Within HSE06 ΔSCF on r2SCAN+rVV10 geometries, a Cl atom (bonded to Si, and to Hf of the surface; Cl-Si 2.30 Å, Cl-surface Hf 2.69 Å) of intact adsorbed SiMeCl3 on hydroxylated (-111) surface of monoclinic HfO2 with 2.3 terminal and 2.3 bridging OH groups per nm² (at a coverage of 0.76/nm²) (remark: its lab check passed, but had no case like this; at best metastable, as a reacted form is lower) is found to have a Cl 2p3/2 core ionization energy (relative to the vacuum level of the surface with no adsorbate, calibrated using one experimental peak) of 204.02 eV.